## ligand-exchange equilibrium [Ti(C5H7O2)(OH)(H2O)3]²⁺ + C5H8O2 ⇌ [Ti(C5H7O2)2(H2O)2]²⁺ + 2 H2O in water, ligand, in any protonation state: acetylacetonate
PBE0-D3(BJ)/SMD//B3LYP-D4 with no outer waters results
remark: not checked against measurements, and ωB97M-V/SMD's mean absolute error on binding constants is 9.3 log units
log_10 K (25 °C): 3.9

## aqueous acid (H3O⁺) hydrolysis of the Si-H bond in SiH(GeH3)2-H as a cluster model of SiGe, 3 further explicit waters, etchant at 1 mol/L, direct path with no adduct
ωB97M-V/C-PCM//B3LYP-D4 results
remark: this method missed its lab check; probably too high, as the hydronium must stay beside the bond
reactant-complex free energy at 25 °C, referenced to the free reactants: 54.0 kJ/mol
ΔG‡ vs. separated reactants (Si–O formation, Si–H cleavage, 3 H transfers, 25 °C): 151.7 kJ/mol
Gibbs energy ΔG of the post-reactive complex relative to the reactants at infinite separation (25 °C): 1.0 kJ/mol

## non-crystalline In–Ga–Zn oxide with [In]:[Ga]:[Zn] = 2:1:2, O atom (bonded to 1 In and 2 Zn; 2.83 Å from the defect) at an O vacancy holding one H (charge -1; as H on metal; the missing O was bonded to 2 In and 1 Ga; nearest metals Ga at 1.6 Å, In at 1.6 Å, In at 2.8 Å, Ga at 3.2 Å and Zn at 3.5 Å)
HSE06 on r2SCAN geometries results
remark: such values missed their lab check; a learned potential made the glass; it may ionize in a larger cell; metals trap two of the electrons, and in HSE06 such forms are almost never as stable as charge +1
nuclear quadrupole coupling constant C_Q of ¹⁷O: -3.41 MHz

## InF3(01-12) surface, reaction In(SCH3)2* + F* → In vacancy + InF(SCH3)2(g) at a top In atom (originally bonded to 6 F), 1.17 nm² cell
ωB97M-V//r2SCAN+rVV10 results
remark: not checked against measurements
etch product desorption energy: 4.26 eV